compound & system & functional & remark & layer 6 character of the valence-band maximum (bottom layer = 1) [%] & vacuum-aligned CBM at fractional position 0.56 along Γ→K (top-side vacuum reference) [eV] & contribution of layer 1 from the bottom to the conduction band minimum [%] & contribution of layer 2 from the bottom to the conduction band minimum [%] & contribution of layer 3 from the bottom to the conduction band minimum [%] & contribution of layer 4 from the bottom to the conduction band minimum [%] \\
\hline
a 6-layer stack of WSe2 in AbA BcB AbA CaC BcB CaC stacking & sites lettered from the bottom, anions in capitals & rev-vdW-DF2 with spin-orbit coupling & not checked against measurements & 0.00 & -4.131 & 1 & 3 & 12 & 30 \\